Calculated properties

Task: estimate the r2SCAN on HSE06 geometries result for the calcium–hydrogen complex (Ca_Zr–H_i) in monoclinic ZrO2 in P2_1/c, No. 14 (charge 0, spin 1/2, about C1 symmetry, nucleus: Zr with 7 O at 2.07 to 2.23 Å, 3.56 Å from the atom with the most spin, mean of 2 alike) (remark: this charge is never the stable one).
Answer: ⁹¹Zr nuclear quadrupole coupling constant (NQCC) -21.5 MHz and atomic spin population (Voronoi partitioning) -0.004 electrons

Q: What does DD-PBE0 on HSE06 geometries give for the silicon–tungsten complex (SiHf–WHf) in ordered Hf0.5Zr0.5O2 in Pc, No. 7 (polar orthorhombic phase, Hf and Zr in alternate (001) planes, charge -1, spin 3/2, about C1 symmetry, nucleus: Zr with 7 O at 2.06 to 2.30 Å, 3.34 Å from the atom with the most spin) (remark: not checked against measurements)?
A: The ⁹¹Zr nuclear quadrupole coupling constant (NQCC) is 29.3 MHz.